Computed values

r2SCAN predicts that C on O's site next to In on Hf's site in monoclinic HfO2 (P21/c) has an E_b for C_O^+4 + In_Hf^-1 → (C_O–In_Hf)^+3 (positive = bound) of 1.25 eV, an E_b for C_O^+1 + In_Hf^-1 → (C_O–In_Hf)^0 (positive = bound) of 0.66 eV and an E_b for C_O^-2 + In_Hf^-1 → (C_O–In_Hf)^-3 (positive = bound) of -0.23 eV.